formula; symmetry; method; shear modulus G [GPa]; modulus of elasticity in tension [GPa]
MgZnSeS; P3m1; r2SCAN; 23; 62
ThMgAu₂Al; P4/nmm; r2SCAN; 24; 65